Relaxed structures from a DFT study of RuCp2 adsorbed on Ru(10-15) precovered with 8.9 CO per nm²

They can include metastable forms and reference structures, such as a clean host or a free molecule. Learned potentials proposed many of the starting structures, and made any amorphous part.

A slab (C25H10O15Ru101), relaxed in rev-vdW-DF2 with the first 50 atoms held:
151
Lattice="14.2115 0 0 -6.4626 11.9131 0 0 0 27.5" pbc="T T F"
Ru 7.378 0.919 6
Ru 6.086 3.301 6
Ru 4.793 5.684 6
Ru 3.501 8.067 6
Ru 2.208 10.449 6
Ru 0.273 0.148 6.134
Ru -1.02 2.53 6.134
Ru -2.312 4.913 6.134
Ru -3.605 7.296 6.134
Ru -4.897 9.678 6.134
Ru 4.793 1.058 6.803
Ru 3.501 3.441 6.803
Ru 2.208 5.824 6.803
Ru 0.916 8.206 6.803
Ru -0.377 10.589 6.803
Ru 11.899 0.287 6.937
Ru 10.607 2.67 6.937
Ru 9.314 5.053 6.937
Ru 8.022 7.435 6.937
Ru 6.729 9.818 6.937
Ru 2.208 1.198 7.607
Ru 0.916 3.581 7.607
Ru -0.377 5.963 7.607
Ru -1.669 8.346 7.607
Ru -2.962 10.729 7.607
Ru 9.314 0.427 7.741
Ru 8.022 2.81 7.741
Ru 6.729 5.192 7.741
Ru 5.437 7.575 7.741
Ru 4.144 9.957 7.741
Ru -0.377 1.338 8.41
Ru -1.669 3.72 8.41
Ru -2.962 6.103 8.41
Ru -4.254 8.485 8.41
Ru -5.547 10.868 8.41
Ru 6.729 0.567 8.544
Ru 5.437 2.949 8.544
Ru 4.144 5.332 8.544
Ru 2.852 7.714 8.544
Ru 1.559 10.097 8.544
Ru 11.25 1.477 9.214
Ru 9.957 3.86 9.214
Ru 8.665 6.242 9.214
Ru 7.372 8.625 9.214
Ru 6.08 11.008 9.214
Ru 4.144 0.706 9.348
Ru 2.852 3.089 9.348
Ru 1.559 5.471 9.348
Ru 0.267 7.854 9.348
Ru -1.026 10.237 9.348
Ru 8.686 1.627 10.011
Ru 7.376 3.999 9.998
Ru 6.078 6.375 9.999
Ru 4.801 8.768 10
Ru 3.496 11.159 10.003
Ru 1.561 0.843 10.101
Ru 0.271 3.235 10.118
Ru -1.025 5.615 10.114
Ru -2.324 8.003 10.136
Ru -3.603 10.372 10.124
Ru 6.053 1.752 10.803
Ru 4.784 4.129 10.777
Ru 3.494 6.512 10.788
Ru 2.188 8.898 10.816
Ru 0.927 11.288 10.788
Ru 13.159 0.96 10.906
Ru 11.868 3.369 10.916
Ru 10.55 5.739 10.898
Ru 9.297 8.133 10.94
Ru 7.981 10.471 10.912
Ru 3.468 1.868 11.617
Ru 5.413 10.663 11.649
Ru 9.285 3.515 11.712
Ru 2.216 4.27 11.659
Ru 7.99 5.867 11.691
Ru 0.918 6.634 11.686
Ru 6.712 8.275 11.689
Ru -0.378 9.025 11.662
Ru -1.698 11.416 11.664
Ru 10.559 1.108 11.806
Ru 0.822 1.978 12.325
Ru -0.453 4.38 12.342
Ru 7.99 1.291 12.45
Ru -1.716 6.786 12.418
Ru -3.082 9.172 12.399
Ru -4.356 11.539 12.399
Ru 5.452 5.997 12.474
Ru 4.181 8.421 12.479
Ru 2.884 10.742 12.462
Ru 6.768 3.633 12.565
Ru 12.547 2.185 13.238
Ru 11.197 4.577 13.164
Ru 9.879 6.904 13.247
Ru 7.308 11.724 13.156
Ru 5.502 1.376 13.375
C 2.485 2.907 13.426
Ru 4.232 3.791 13.4
Ru 1.711 8.649 13.422
Ru 8.496 9.366 13.389
C -1.404 10.404 13.444
Ru 0.477 11.055 13.443
C 1.238 5.402 13.48
Ru 3.017 6.232 13.465
C -0.354 7.706 13.469
C 10.748 1.133 13.805
Ru 7.272 7.035 13.987
C 8.407 3.435 14.204
O 1.661 2.503 14.252
O 0.412 4.917 14.256
C -2.466 6.301 14.293
H 4.601 8.998 14.294
O -2.112 9.841 14.275
C -4.181 11.674 14.299
H 8.622 2.376 14.417
C 5.693 8.748 14.446
C 9.513 4.401 14.522
C 6.649 9.9 14.508
O 0.008 7.904 14.62
C -4.318 8.422 14.616
H 6.147 10.9 14.613
C 13.483 1.133 14.727
C 12.249 3.447 14.746
C 7.185 3.97 14.747
C 1.908 10.285 14.707
C 6.704 0.649 14.851
O 10.34 0.911 14.89
C 4.574 2.417 14.886
C 3.995 5.113 14.932
C 8.833 5.643 15.039
C 2.692 7.462 14.984
H 6.515 3.335 15.314
C 7.426 5.314 15.266
H 10.086 3.99 15.372
O -2.196 6.444 15.436
C 7.673 9.518 15.447
O -4.048 11.781 15.441
C 6.005 7.85 15.527
O -3.919 8.596 15.71
O 2.44 10.511 15.735
H 9.371 6.2 15.811
O 7.07 0.898 15.942
O -0.479 1.094 15.873
O -1.83 3.671 15.884
O 4.292 2.186 16.001
H 5.322 7.148 15.999
C 7.317 8.198 15.966
H 8.292 10.221 16.007
O 4.247 5.187 16.082
O 2.762 7.673 16.133
H 6.929 5.564 16.207
H 7.838 7.727 16.799

A slab (C25H10O15Ru101), relaxed in rev-vdW-DF2 with the first 50 atoms held:
151
Lattice="14.2115 0 0 -6.4626 11.9131 0 0 0 27.5" pbc="T T F"
Ru 7.378 0.919 6
Ru 6.086 3.301 6
Ru 4.793 5.684 6
Ru 3.501 8.067 6
Ru 2.208 10.449 6
Ru 0.273 0.148 6.134
Ru -1.02 2.53 6.134
Ru -2.312 4.913 6.134
Ru -3.605 7.296 6.134
Ru -4.897 9.678 6.134
Ru 4.793 1.058 6.803
Ru 3.501 3.441 6.803
Ru 2.208 5.824 6.803
Ru 0.916 8.206 6.803
Ru -0.377 10.589 6.803
Ru 11.899 0.287 6.937
Ru 10.607 2.67 6.937
Ru 9.314 5.053 6.937
Ru 8.022 7.435 6.937
Ru 6.729 9.818 6.937
Ru 2.208 1.198 7.607
Ru 0.916 3.581 7.607
Ru -0.377 5.963 7.607
Ru -1.669 8.346 7.607
Ru -2.962 10.729 7.607
Ru 9.314 0.427 7.741
Ru 8.022 2.81 7.741
Ru 6.729 5.192 7.741
Ru 5.437 7.575 7.741
Ru 4.144 9.957 7.741
Ru -0.377 1.338 8.41
Ru -1.669 3.72 8.41
Ru -2.962 6.103 8.41
Ru -4.254 8.485 8.41
Ru -5.547 10.868 8.41
Ru 6.729 0.567 8.544
Ru 5.437 2.949 8.544
Ru 4.144 5.332 8.544
Ru 2.852 7.714 8.544
Ru 1.559 10.097 8.544
Ru 11.25 1.477 9.214
Ru 9.957 3.86 9.214
Ru 8.665 6.242 9.214
Ru 7.372 8.625 9.214
Ru 6.08 11.008 9.214
Ru 4.144 0.706 9.348
Ru 2.852 3.089 9.348
Ru 1.559 5.471 9.348
Ru 0.267 7.854 9.348
Ru -1.026 10.237 9.348
Ru 8.667 1.619 9.997
Ru 7.378 3.999 9.995
Ru 6.074 6.378 10.005
Ru 4.793 8.773 10.005
Ru 3.496 11.151 9.991
Ru 1.569 0.845 10.095
Ru 0.269 3.238 10.113
Ru -1.015 5.608 10.111
Ru -2.315 8.003 10.117
Ru -3.602 10.375 10.108
Ru 6.069 1.765 10.793
Ru 4.799 4.135 10.783
Ru 3.483 6.515 10.809
Ru 2.201 8.9 10.794
Ru 0.9 11.279 10.799
Ru 13.164 0.978 10.918
Ru 11.856 3.348 10.906
Ru 10.584 5.761 10.913
Ru 9.272 8.132 10.902
Ru 7.994 10.472 10.913
Ru 3.474 1.875 11.619
Ru 5.434 10.677 11.648
Ru 10.575 1.117 11.684
Ru 9.3 3.512 11.699
Ru 2.214 4.278 11.682
Ru 7.998 5.874 11.692
Ru 0.923 6.65 11.696
Ru 6.705 8.285 11.692
Ru -0.383 9.02 11.661
Ru -1.675 11.412 11.696
Ru 0.848 1.965 12.315
Ru -1.757 6.771 12.341
Ru -0.429 4.418 12.424
Ru -3.025 9.15 12.417
Ru -4.336 11.572 12.398
Ru 8.018 1.25 12.467
Ru 5.439 6.03 12.495
Ru 4.188 8.379 12.473
Ru 2.894 10.838 12.538
Ru 6.809 3.653 12.559
Ru 11.195 4.636 13.085
Ru 9.889 6.847 13.155
Ru 7.336 11.728 13.167
Ru 5.537 1.405 13.346
Ru 12.501 2.156 13.318
Ru 8.563 9.354 13.339
C 2.526 2.93 13.419
Ru 4.269 3.814 13.399
Ru 0.38 11.026 13.415
C 1.011 5.199 13.475
Ru 3.043 6.239 13.456
C -0.062 7.748 13.481
Ru 1.697 8.622 13.481
C -1.747 10.181 13.478
Ru 7.345 7.064 13.993
O 1.71 2.497 14.24
C 8.572 3.522 14.199
C -1.195 3.94 14.295
O -0.9 7.291 14.264
C -3.836 8.629 14.263
C 3.597 10.982 14.279
C -4.097 11.736 14.284
H 8.81 2.466 14.364
H 4.849 8.915 14.357
C 9.647 4.521 14.505
O 1.385 5.369 14.627
C 5.915 8.746 14.593
C 6.88 9.887 14.574
O -1.386 10.367 14.632
C 6.879 0.74 14.726
C -0.583 1.129 14.724
C 11.205 1.914 14.657
C 7.333 4.015 14.73
H 6.397 10.896 14.718
C 4.677 2.474 14.883
C 4.215 5.157 14.884
C 2.798 7.728 14.926
C 8.935 5.742 15.02
C 1.173 9.774 15.026
H 6.669 3.353 15.276
H 10.318 4.16 15.308
C 7.545 5.351 15.273
O -1.125 4.31 15.419
O -3.481 8.585 15.402
O 4.009 10.999 15.363
O -3.923 11.825 15.422
C 7.961 9.494 15.455
O 10.582 1.811 15.628
C 6.255 7.872 15.672
O 7.339 0.99 15.785
H 9.477 6.34 15.759
O -0.292 1.178 15.861
O 4.461 2.249 16.015
O 4.465 5.3 16.027
O 3.132 7.835 16.049
C 7.603 8.196 16.01
H 8.632 10.181 15.971
H 7.051 5.577 16.219
H 5.584 7.186 16.182
O 1.1 9.912 16.18
H 8.176 7.707 16.797

A slab (C25H10O15Ru101, net moment 0.5 μB), relaxed in rev-vdW-DF2 with the first 50 atoms held:
151
Lattice="14.2115 0 0 -6.4626 11.9131 0 0 0 27.5" pbc="T T F"
Ru 7.378 0.919 6
Ru 6.086 3.301 6
Ru 4.793 5.684 6
Ru 3.501 8.067 6
Ru 2.208 10.449 6
Ru 0.273 0.148 6.134
Ru -1.02 2.53 6.134
Ru -2.312 4.913 6.134
Ru -3.605 7.296 6.134
Ru -4.897 9.678 6.134
Ru 4.793 1.058 6.803
Ru 3.501 3.441 6.803
Ru 2.208 5.824 6.803
Ru 0.916 8.206 6.803
Ru -0.377 10.589 6.803
Ru 11.899 0.287 6.937
Ru 10.607 2.67 6.937
Ru 9.314 5.053 6.937
Ru 8.022 7.435 6.937
Ru 6.729 9.818 6.937
Ru 2.208 1.198 7.607
Ru 0.916 3.581 7.607
Ru -0.377 5.963 7.607
Ru -1.669 8.346 7.607
Ru -2.962 10.729 7.607
Ru 9.314 0.427 7.741
Ru 8.022 2.81 7.741
Ru 6.729 5.192 7.741
Ru 5.437 7.575 7.741
Ru 4.144 9.957 7.741
Ru -0.377 1.338 8.41
Ru -1.669 3.72 8.41
Ru -2.962 6.103 8.41
Ru -4.254 8.485 8.41
Ru -5.547 10.868 8.41
Ru 6.729 0.567 8.544
Ru 5.437 2.949 8.544
Ru 4.144 5.332 8.544
Ru 2.852 7.714 8.544
Ru 1.559 10.097 8.544
Ru 11.25 1.477 9.214
Ru 9.957 3.86 9.214
Ru 8.665 6.242 9.214
Ru 7.372 8.625 9.214
Ru 6.08 11.008 9.214
Ru 4.144 0.706 9.348
Ru 2.852 3.089 9.348
Ru 1.559 5.471 9.348
Ru 0.267 7.854 9.348
Ru -1.026 10.237 9.348
Ru 8.67 1.624 10.021
Ru 7.384 4.014 10.031
Ru 6.072 6.374 10.011
Ru 4.779 8.764 9.998
Ru 3.487 11.147 10.005
Ru 1.559 0.85 10.12
Ru 0.265 3.215 10.144
Ru -1.033 5.609 10.133
Ru -2.312 7.99 10.135
Ru -3.613 10.367 10.13
Ru 6.07 1.747 10.781
Ru 4.767 4.141 10.754
Ru 3.486 6.522 10.783
Ru 2.2 8.895 10.804
Ru 0.897 11.287 10.767
Ru 13.181 0.981 10.919
Ru 11.876 3.346 10.949
Ru 9.279 8.134 10.934
Ru 8.012 10.517 10.905
Ru 10.575 5.752 10.95
Ru 3.468 1.874 11.625
Ru 2.149 4.257 11.59
Ru 0.873 6.64 11.611
Ru -1.715 11.427 11.575
Ru 10.578 1.096 11.704
Ru 6.713 8.276 11.68
Ru -0.414 9.023 11.665
Ru 5.417 10.657 11.679
Ru 9.284 3.496 11.785
Ru 7.942 5.889 11.774
Ru 0.909 2.016 12.335
Ru -1.665 6.756 12.322
Ru -0.36 4.424 12.379
Ru -3.024 9.119 12.369
Ru -4.314 11.559 12.447
Ru 8.01 1.288 12.503
Ru 6.668 3.622 12.516
Ru 5.344 5.986 12.477
Ru 4.145 8.408 12.508
Ru 2.82 10.813 12.478
Ru 12.575 2.19 13.205
Ru 11.329 4.663 13.225
Ru 9.923 6.897 13.166
Ru 8.601 9.302 13.208
Ru 7.302 11.689 13.208
Ru 4.137 3.768 13.318
Ru 5.437 1.451 13.355
Ru 2.813 6.182 13.358
Ru 1.635 8.606 13.366
C 6.421 9.644 13.386
Ru 0.32 10.978 13.356
C 8.482 3.031 13.649
C -1.098 9.61 13.586
C 8.025 6.372 13.778
O 5.557 9.171 14.168
O -1.993 9.232 14.34
C -3.858 11.831 14.273
C 11.336 1.422 14.431
C -1.304 3.877 14.375
C 1.88 10.252 14.599
C 5.214 2.885 14.821
O 8.62 3.211 14.817
C 3.095 4.79 14.803
C 10.607 5.571 14.811
O 7.362 6.3 14.758
C 6.106 0.206 14.897
C 2.492 7.475 14.888
C 13.822 0.079 15.085
C 8.955 9.037 15.055
O 10.676 1.041 15.302
O 2.853 0.06 15.393
O -0.777 4.121 15.411
O 2.391 10.562 15.615
O 5.518 3.082 15.941
O 2.777 4.529 15.902
O 10.429 5.745 15.954
O 2.606 7.598 16.05
O 6.021 0.173 16.067
O 13.86 0.209 16.232
O 9.135 8.894 16.188
H 8.345 1.614 16.724
H 7.177 5.01 16.789
C 8.558 1.646 17.788
H 10.609 2.564 17.857
C 7.228 5.03 17.873
H 9.246 5.935 18.26
C 9.754 2.154 18.388
H 5.27 4.112 18.477
H 6.695 0.785 18.692
C 8.325 5.516 18.654
C 7.684 1.212 18.834
C 6.219 4.552 18.771
Ru 8.048 3.37 19.056
C 9.62 2.035 19.811
C 7.997 5.336 20.038
C 8.339 1.452 20.086
C 6.694 4.741 20.11
H 10.359 2.334 20.549
H 8.626 5.601 20.883
H 6.162 4.477 21.02
H 7.936 1.232 21.071

A slab (C25H10O15Ru101), relaxed in rev-vdW-DF2 with the first 50 atoms held:
151
Lattice="14.2115 0 0 -6.4626 11.9131 0 0 0 27.5" pbc="T T F"
Ru 7.378 0.919 6
Ru 6.086 3.301 6
Ru 4.793 5.684 6
Ru 3.501 8.067 6
Ru 2.208 10.449 6
Ru 0.273 0.148 6.134
Ru -1.02 2.53 6.134
Ru -2.312 4.913 6.134
Ru -3.605 7.296 6.134
Ru -4.897 9.678 6.134
Ru 4.793 1.058 6.803
Ru 3.501 3.441 6.803
Ru 2.208 5.824 6.803
Ru 0.916 8.206 6.803
Ru -0.377 10.589 6.803
Ru 11.899 0.287 6.937
Ru 10.607 2.67 6.937
Ru 9.314 5.053 6.937
Ru 8.022 7.435 6.937
Ru 6.729 9.818 6.937
Ru 2.208 1.198 7.607
Ru 0.916 3.581 7.607
Ru -0.377 5.963 7.607
Ru -1.669 8.346 7.607
Ru -2.962 10.729 7.607
Ru 9.314 0.427 7.741
Ru 8.022 2.81 7.741
Ru 6.729 5.192 7.741
Ru 5.437 7.575 7.741
Ru 4.144 9.957 7.741
Ru -0.377 1.338 8.41
Ru -1.669 3.72 8.41
Ru -2.962 6.103 8.41
Ru -4.254 8.485 8.41
Ru -5.547 10.868 8.41
Ru 6.729 0.567 8.544
Ru 5.437 2.949 8.544
Ru 4.144 5.332 8.544
Ru 2.852 7.714 8.544
Ru 1.559 10.097 8.544
Ru 11.25 1.477 9.214
Ru 9.957 3.86 9.214
Ru 8.665 6.242 9.214
Ru 7.372 8.625 9.214
Ru 6.08 11.008 9.214
Ru 4.144 0.706 9.348
Ru 2.852 3.089 9.348
Ru 1.559 5.471 9.348
Ru 0.267 7.854 9.348
Ru -1.026 10.237 9.348
Ru 8.639 1.612 9.989
Ru 7.354 3.986 9.986
Ru 6.065 6.371 9.985
Ru 4.772 8.75 9.981
Ru 3.482 11.141 9.984
Ru -1.039 5.608 10.099
Ru -2.315 7.981 10.131
Ru 1.568 0.833 10.165
Ru 0.278 3.236 10.161
Ru -3.604 10.38 10.161
Ru 6.043 1.782 10.802
Ru 4.783 4.133 10.772
Ru 3.47 6.52 10.795
Ru 2.202 8.903 10.818
Ru 0.898 11.264 10.806
Ru 13.199 0.997 10.921
Ru 11.876 3.38 10.935
Ru 10.604 5.725 10.909
Ru 8.026 10.509 10.934
Ru 9.293 8.141 10.952
Ru 3.452 1.896 11.619
Ru 2.205 4.243 11.587
Ru -0.42 9.033 11.602
Ru -1.663 11.466 11.624
Ru 10.583 1.139 11.654
Ru 9.318 3.454 11.694
Ru 7.97 5.92 11.68
Ru 0.894 6.679 11.653
Ru 6.725 8.243 11.661
Ru 5.44 10.659 11.654
Ru 0.862 2.016 12.408
Ru -2.966 9.151 12.395
Ru 8.006 1.237 12.529
Ru -0.406 4.386 12.474
Ru 5.394 6.067 12.531
Ru -1.72 6.815 12.473
Ru 4.135 8.43 12.54
Ru 2.869 10.793 12.489
Ru -4.291 11.534 12.55
Ru 6.761 3.688 12.753
Ru 9.934 6.993 13.149
Ru 12.435 2.097 13.242
C 8.523 4.629 13.155
Ru 7.266 11.66 13.174
C 11.513 0.15 13.331
Ru 11.224 4.521 13.284
Ru 1.614 8.654 13.295
C 6.426 9.497 13.319
Ru 0.28 10.941 13.33
Ru 5.399 1.412 13.356
Ru 4.077 3.815 13.375
Ru 2.877 6.238 13.361
Ru 8.541 9.285 13.376
C -0.009 6.198 13.484
Ru -2.201 11.036 14.05
C 0.276 3.505 14.059
O 5.53 9.152 14.136
O 4.207 11.549 14.129
C 8.725 1.679 14.222
O 9.27 4.966 14.156
C -2.559 7.384 14.247
C 5.798 6.399 14.368
C 3.989 2.31 14.645
C 6.501 3.585 14.623
O 0.483 6.443 14.581
C 2.992 7.825 14.642
C 8.814 7.636 14.673
C -4.343 11.435 14.783
C 0.93 0.393 14.878
C 3.362 4.901 14.909
H 1.034 1.45 15.095
C 12.104 2.05 15.101
C -2.333 4.672 15.073
O 0.664 3.478 15.171
C -4.775 10.102 15.246
H 2.984 0.009 15.312
O 9.112 1.951 15.278
C 0.276 9.801 15.35
C 7.567 11.507 15.318
O -2.339 7.52 15.404
C 0.99 11.051 15.395
O 5.976 6.574 15.491
H 0.726 8.809 15.488
C 8.044 10.146 15.508
H 2.071 11.166 15.471
C 6.482 0.168 15.635
O 3.547 2.019 15.707
O 3.301 8.146 15.737
H -4.09 9.38 15.689
O 6.58 3.606 15.784
O 8.581 7.323 15.779
C -1.107 10.052 15.756
H 6.726 1.203 15.867
H 6.697 11.876 15.855
H 7.47 9.386 16.033
C -1.242 11.452 15.993
O 3.199 4.941 16.068
O 11.916 1.877 16.228
O -1.966 4.814 16.154
H -1.748 9.278 16.164
H 4.506 0.013 16.663
